{"compound": "Al3 Co1 Cu2 Li1 Sc1 Zr1", "space_group": "Pm", "method": "PET-OMat-S (machine-learned potential)", "Θ_D (elastic) [K]": 359.9}
{"compound": "Pu-Ta-Rh compound Pu2TaRh9", "space_group": "P-3m1", "system": "(0001) facet, t_film = 20.4 Å", "method": "r²SCAN+D3(BJ)-ATM", "theoretical energy gap [eV]": 0.0}
{"compound": "Al3 In1 P2 Sb2", "space_group": "P3m1", "system": "(11-20) facet, t_film = 4.2 Å", "method": "DFT-PBEsol", "specific surface energy [J m-2]": 0.5}
{"compound": "potassium lithium palladium chloride (KLiPdCl6)", "space_group": "P312", "system": "(11-20) facet, t_film = 9.4 Å", "method": "DFT-r2SCAN", "specific surface energy [J m-2]": 0.4}
{"compound": "Pd6NiIn5", "space_group": "Immm", "system": "(001) surface, 19.4 Å film", "method": "r²SCAN+rVV10", "WF [eV]": 4.5}
{"compound": "Hf-Nb-Mn-Ru compound HfNb5Mn4Ru2", "space_group": "I4mm", "system": "short dopant–dopant distance", "method": "BEEF-vdW", "remark": "doubtful: it includes the strain energy of another functional's geometry", "E_int of the pair (< 0 for attraction) [eV]": -0.248}
{"compound": "molybdenum gallium carbide (Mo2GaC)", "system": "thin (10-10)-oriented layer, ca. 8 Å thick, outermost gallium exchanged for tin", "method": "WC", "WF [eV]": 4.0}
{"compound": "manganese platinum oxide (MnPt3O8)", "space_group": "R-3m", "system": "two-dimensional (2D) nanosheet, 2-layer stack", "method": "optB88-vdW", "remark": "not the ground state", "net spin moment [Bohr magnetons per atom]": 0.2}
{"compound": "indium rhodium fluoride (InRhF6)", "space_group": "R-3", "system": "point defect Ni_Rh, 1 of 4 replaced", "method": "DFT-r2SCAN", "remark": "doubtful", "ΔE_sub [eV]": -0.7}
{"compound": "magnesium rhodium aluminum germanide (Mg2RhAl4Ge2)", "space_group": "C2/m", "system": "neutral point defect Rh_i, pure-element reservoirs, 36-atom supercell", "method": "DFT-HSE06", "remark": "doubtful: it includes the strain energy of another functional's geometry", "formation energy [eV]": -1.9}
{"compound": "Ca-Au-In-Ga compound Ca2Au3InGa4", "space_group": "P-4m2", "system": "neutral point defect Ca_Au (5-fold site), 30-atom supercell", "method": "DFT-HSE06", "N(E) within ~0.4 eV of E_F [states/eV per atom]": 0.332}
{"compound": "Ge2 Hf1 O8 Sn1", "space_group": "C2/m", "system": "neutral point defect V_O (next to 2 Ge and 1 Sn), pure-element reservoirs, 36-atom supercell", "method": "DFT (LDA)", "remark": "doubtful: it includes the strain energy of another functional's geometry", "formation energy [eV]": 4.5}
{"compound": "titanium molybdenum nitride (TiMo7N8)", "space_group": "P-6m2", "system": "point defect C_N (site 4 of 4), C doping level: 12.5%", "method": "DFT-HSE06", "N(E) within ~0.4 eV of E_F [states/eV per atom]": 0.355}
{"compound": "Sc2 Se2 Te1", "space_group": "Immm", "system": "(1 0 0) facet, t_film = 5.9 Å", "method": "DFT-HSE06", "theoretical energy gap [eV]": 0.9}
{"compound": "As4 Ga1 In4 P1", "space_group": "Cm", "system": "(0 1 0) facet, t_film = 6.3 Å", "method": "DFT-r2SCAN", "EA [eV]": 4.5}
{"compound": "Pd-Au-Cu compound PdAu5Cu8", "space_group": "Cmmm", "method": "EAM (force field)", "G_VRH [GPa]": 32.22, "VRH Young's modulus [GPa]": 89.84, "maximum zone-centre vibrational frequency of the computational cell [cm^-1]": 219.4, "Poisson's ratio (Voigt–Reuss–Hill average)": 0.394, "v_L (polycrystal) [km/s]": 3.701, "isotropic aggregate V_S [km/s]": 1.546}
{"compound": "Zr-Au compound Zr8Au", "space_group": "I4/mmm", "system": "(1 0 0) facet, t_film = 14.3 Å", "method": "r²SCAN+SOC", "WF [eV]": 3.4}
{"compound": "Ba3Sr2In4", "space_group": "P-3m1", "system": "(10-11) surface, 13.8 Å film", "method": "DFT-PBEsol", "N(E) within ~0.2 eV of E_F [states/eV per atom]": 0.706}
{"compound": "Mg6Pd2Zn", "space_group": "P-3m1", "system": "Cd substituting for Mg (next to 3 Mg, 3 Pd and 1 Zn), 1 in 24", "method": "DFT-PBEsol", "N(E) within ~0.4 eV of E_F [states/eV per atom]": 0.300}
{"compound": "Ba2 Br5 P1 Sr2", "space_group": "Immm", "method": "DFT-PBEsol", "directionally averaged hole effective mass (harmonic mean) [mₑ]": 0.834}
{"compound": "Y6AuSe5", "space_group": "C2/m", "method": "DFT-r2SCAN", "N(E) within ~0.4 eV of E_F [states/eV per atom]": 0.363}
{"compound": "Bi4Si3O12", "space_group": "I-43d", "system": "Pd substituting for Si, 1 in 6", "method": "PBEsol+SOC", "total spin moment per cell [μB]": 1.969, "largest on-site spin moment [μB]": 0.736, "maximum magnitude of the site-projected orbital moment [μB]": 0.019}
{"compound": "nickel indium telluride (Ni2InTe)", "space_group": "Pbcm", "system": "(0 1 0) facet, t_film = 10.2 Å", "method": "DFT-HSE06", "theoretical energy gap [eV]": 0.0}
{"compound": "gold gallium antimonide (Au2GaSb)", "space_group": "I-42d", "system": "(1 1 0) facet, t_film = 8.0 Å", "method": "DFT (LDA)", "N(E) within ~0.2 eV of E_F [states/eV per atom]": 0.440}
{"compound": "Ge1 O6 Ti2", "space_group": "P42/mnm", "system": "(0 0 1) facet, t_film = 13.2 Å", "method": "TASK", "EA [eV]": 3.7}
{"compound": "Sr-Mg-Rh compound SrMg2Rh", "space_group": "R3m", "system": "point defect Cd_Mg (site 1 of 2), 1 of 16 replaced", "method": "optPBE-vdW", "N(E) within ~0.4 eV of E_F [states/eV per atom]": 0.498}
{"compound": "Zr-Ni-Cu compound Zr4NiCu", "space_group": "I422", "system": "point defect Nb_Zr, 1 of 16 replaced", "method": "r²SCAN+SOC", "N(E) within ~0.4 eV of E_F [states/eV per atom]": 1.091}
{"compound": "Y-Pt-In compound Y2PtIn", "system": "thin (110)-oriented layer, ≈10-Å-thick layer with the outermost In substituted by Cd, indices in the ordered crystal's lattice basis", "method": "optB86b-vdW", "N(E) within ~0.2 eV of E_F [states/eV per atom]": 0.797}
{"compound": "Sc4AgZn", "space_group": "P4/mmm", "system": "(101) surface, 9.4 Å film", "method": "DFT-HSE06", "theoretical energy gap [eV]": 0.0}
{"compound": "Se1 Te3 Ti1 Zr1", "space_group": "Pm", "method": "r²SCAN+D3(BJ)", "N(E) within ~0.4 eV of E_F [states/eV per atom]": 0.363}
{"compound": "BaIrGaO6", "space_group": "P312", "system": "(11-20) surface, 5.2 Å film", "method": "DFT-HSE06", "EA [eV]": 4.8}
{"compound": "Mo-Ag compound Mo3Ag", "space_group": "Cmmm", "system": "(0 1 0) facet, t_film = 4.3 Å", "method": "DFT-HSE06", "WF [eV]": 4.4}